reaction Co(acac)2(g) + 1/2 chd(g) → Co(s) + 9/2 C2H4(g) + 4 CO(g), acac: acetylacetonate, chd: 1,3-cyclohexadiene; RPBE//rev-vdW-DF2 (remark: this method missed its lab check, putting depositions too far uphill); reaction energy without zero-point or thermal corrections 5.10 eV; Gibbs reaction energy at 200 °C, all gases at 1 bar each -0.92 eV; Gibbs reaction energy at 300 °C, all gases at 1 bar each -2.05 eV; Gibbs reaction energy at 400 °C, all gases at 1 bar each -3.17 eV
a single Mn adatom on bare RuAl(110); RPBE (remark: the same calculation in r2SCAN+rVV10 missed its lab check on metal adatoms); E_ads (vs. isolated atom, negative = bound) -2.960 eV
Be [P6_3/mmc, #194], in shear on (0001) along [1-100], other stresses relaxed; r2SCAN; change in volume when sheared to 14.9% strain 0.5 %; change in volume when sheared to 15.8% strain 0.5 %; change in volume when sheared to 17.5% strain 0.5 %
amorphous Ta48N12O40, melt-quenched, atoms at rest; r2SCAN + Kubo-Greenwood on PBEsol geometries (remark: this method missed its lab check on glasses; the true value may be far higher, owing to localization; not fully relaxed; a learned potential made the glass); ρ_res 647 μΩ·cm
Pd2Al3 [P-3m1], free-standing 0.98 nm diameter [2-1-10] nanowire, 20 atoms per repeat, as Al12Pd8; RPBE on rescaled r2SCAN geometries (remark: not checked against measurements); energy per atom relative to the bulk crystal at 0 K 0.617 eV atom⁻¹; excess energy normalized by the nominal surface area at 0 K 1.48 J m-2
cubic BAs, interstitial Ta (Ta(i)) diffusion, path: the lowest for long-range travel, charge 0; HSE06 (remark: not checked against measurements); E_mig 3.23 eV
a-InGaO (In:Ga = 1:2), Ga atom (bonded to 5 O; 3.37 Å from the defect) at an O vacancy with one H 4.3 Å away (charge +1; as H on metal; the missing O was bonded to 1 In and 2 Ga; the metals nearest to the vacant site are Ga at 1.9 Å, In at 2.0 Å, Ga at 2.3 Å, In at 2.9 Å and Ga at 3.5 Å); HSE06 on r2SCAN geometries (remark: such values missed their lab check; a learned potential made the glass); ⁷¹Ga C_Q 14.1 MHz
tetragonal TiBaO3 [P4mm, #99], Pt on the Ba site; DD-RSH-CAM (remark: the perfect host is probably unstable at 0 K); ZPL of the conduction-band-to-defect transition (initial charge state +1) 2.55 eV; reorganization energy for electron capture by the q = +1 defect 1.18 eV; mean phonon energy ħω for electron capture at q = +1 73 meV; HR factor S, lower limit (e⁻ capture, charge state +1) 16.2; classical electron capture barrier ΔEb (initial charge +1) 0.40 eV; vertical emission energy for radiative electron capture by the +1 state 1.37 eV
ordered Ga0.5Al0.5Sb [P-4m2, #115], Bi on the Al site, an ordered alloy; DD-RSH-CAM; zero-phonon line for hole capture in charge state 0 0.60 eV; Franck–Condon relaxation energy on hole trapping by the 0 charge state 0.08 eV; Eem (radiative h⁺ capture, initial charge 0) 0.52 eV; photoluminescence linewidth at 300 K for recombination of a valence-band hole with the defect in charge state 0 0.15 eV
RuSi [Pm-3m, #221], vacancy-mediated migration of Na, on Ru's site, paired with a vacancy of Ru; optB86b-vdW on r2SCAN geometries (remark: the same calculation in r2SCAN missed its lab check; an upper bound; sensitive to the numerical settings); activation energy for diffusion with a frozen-in vacancy concentration 3.29 eV
monoclinic ZrO2, Y on the Zr site, net spin 2 μB at charge +1 and 1 μB at charge 0, in a metastable form at charge +1; HISS (remark: the same atoms are lower as another defect); generalised configuration coordinate offset ΔQ between the +1 and 0 charge states 2.69 amu^½ Å; largest shift in atomic position between the relaxed +1 and 0 charge states 0.17 angstrom
CF4 adsorbed on amorphous HfO2 with 6.7 F per nm², coverage 0.84 per nm², intact; r2SCAN+rVV10 (remark: not checked against measurements; one small patch, and a learned potential made the glass; the surface is metastable, as it has a lower form); E_ads (negative for stable adsorption) -0.47 eV
N2H4* + F* → NH2NH* + HF* on Ru(0001) (11.8 F/nm² precoverage), 1.02 nm² cell; RPBE//rev-vdW-DF2; ETS − EIS, with the reactants adsorbed separately as the initial state 1.22 eV
amorphous SiO2 on an amorphous InGaZnO4 substrate (structural model 2), O atom (bonded to 1 H at 0.98 Å, 1 Si at 1.67 Å and 1 Zn at 2.13 Å; bonded to the added H; 0.1 Å into the amorphous InGaZnO4 from the interface) at an O vacancy with added H (charge +3; 0.6 Å into the amorphous InGaZnO4 from the interface) in a stack; HSE06 ΔSCF (remark: atoms' shifts narrowly missed their lab check; one small model of the interface; includes a wider rearrangement of the stack; atoms move off their sites; the passivant doesn't stay bonded at the defect); O 1s XPS peak shift toward higher binding energy from the average position inside the amorphous InGaZnO4 before the defect is introduced 3.65 eV
gas-phase abstraction Al(CH3CH(CH3)O)(CH3)2 + NH2 → Al(CH3CH(CH3)O)(CH2)(CH3) + NH3; PBE0-D3(BJ)//ωB97X-D3(BJ) (remark: the same calculation in ωB97M-V missed its lab check on activation energies; the saddle lies below the separated products); enthalpy of activation at 298 K (doublet pathway, from separated reactants) -39.9 kJ/mol
adsorbed CH3 on Mo(321) with preadsorbed F at 10.8 atoms/nm², 1.11 nm² cell; optB88-vdW//rev-vdW-DF2 (remark: the same calculation in rev-vdW-DF2 missed its lab check on clean surfaces); adsorption energy (negative values indicate binding) -1.79 eV; ΔΔE_ads vs. clean surface (positive = weaker binding) 0.97 eV
4H-SiC, Nb on the Si site, 4H polytype, charge -1, spin 1, on the quasi-cubic site of Si, about C3v symmetry, nucleus: Nb with 5 C at 2.08 to 2.78 Å, part of the defect and with the most spin; DD-PBE0 on HSE06 geometries (remark: not checked against measurements); ⁹³Nb NQCC -24.9 MHz
gaseous MnO(OH), name: hydroxooxomanganese; G0W0@ωB97X-D3(BJ)//ωB97X-D3(BJ) (remark: not checked against measurements; spin-contaminated); vertical ionization energy from occupied level 13 (counted from the HOMO, degenerate levels as one) 17.0 eV; vertical ionization energy from occupied level 14 (counted from the HOMO, degenerate levels as one) 27.3 eV; vertical ionization energy from occupied level 15 (counted from the HOMO, degenerate levels as one) 29.0 eV; vertical ionization energy from occupied level 16 (counted from the HOMO, degenerate levels as one) 30.0 eV
ZnTe [F-43m, #216], (110) cleavage, cut between atomic planes 2.16 Å apart, with Zn and Te outermost on both sides; r2SCAN; normal traction Tn at rigid opening δ = 0.15 Å 4.62 GPa; normal traction Tn at rigid opening δ = 0.3 Å 7.18 GPa; normal traction Tn at rigid opening δ = 0.45 Å 8.39 GPa; normal traction Tn at rigid opening δ = 0.6 Å 8.78 GPa; normal traction Tn at rigid opening δ = 0.8 Å 8.11 GPa; normal traction Tn at rigid opening δ = 1.05 Å 6.78 GPa
clean NiAl(110) surface, N atom (in a molecule with no bond to the surface; bonded to 2 C and Ta; N-C 1.45 Å, N-Ta 1.97 Å) of intact adsorbed Ta(NMe2)5, coverage 1.08 per nm²; r2SCAN ΔSCF on r2SCAN+rVV10 geometries (remark: not checked against measurements); initial-state part of the N 1s shift (relative to N bonded to 2 C and Ta in gaseous Ta(NMe2)5, 1.45, 1.45 and 1.98 Å from its heavy neighbours, after adding the adsorbate-free surface's work function) 0.80 eV
a-GaZnO (Ga:Zn = 1:1), H atom (neighbours Ga at 1.57 Å (which has 3 O), Ga at 1.85 Å (3 O); nearest O at 2.51 and 2.72 Å; H at 2.08 Å) at an O vacancy holding two H (charge 0; as two H on metals; the missing O was bonded to 2 Ga and 1 Zn; nearest metals Ga at 1.7 Å, Ga at 2.0 Å, Zn at 2.4 Å, Zn at 3.0 Å and Zn at 3.3 Å); r2SCAN (remark: such values missed their lab check, which had only other elements; a learned potential made the glass); ²H NMR quadrupolar coupling parameter C_Q 0.101 MHz; electric-field-gradient (EFG) asymmetry η 0.06
interstitial F in a TiN(001)/a-Ta2O5/TiN(001) stack with an excess of 5.2 O per nm², 2.0 Å from the electrode's outer plane at interface 1, 8.6×10¹³ per cm²; r2SCAN (remark: one site in one model); Bader electron transfer from the defect to the electrode -0.46; nearest-neighbour distance of the F atom (F–Ti) 1.820 angstrom; Bader charge on F -0.67 e
fcc Cu Σ7(321)[-111] symmetric tilt GB with Si solute, substituting for Cu, 1.05 solute atoms per nm²; PBEsol + Landauer transport (remark: the same calculation in r2SCAN missed its lab check on pure metals' clean boundaries; may not be converged); increase in resistance-area product over the clean boundary 0.023 fΩ m²; RA product 0.178 fΩ m²; R̄ 16.9 %; specific Landauer conductance (per unit area) 0.9515 ×10¹⁵ S/m²
β-Si3N4(0001) functionalized with OH at 6.0/nm² and NH at 6.0/nm², band of the antisymmetric Hf-Cl stretch of Cl bonded to Hf (2 modes per cell) at the reacting site after the step O-H* + HfCl4 → O-HfCl3* + HCl, 1.5 nm² cell; r2SCAN+rVV10 (remark: not checked against measurements; the product may have lower forms; less sure, as it couples to atoms that were held); infrared intensity per cell for polarization perpendicular to the surface 14 km/mol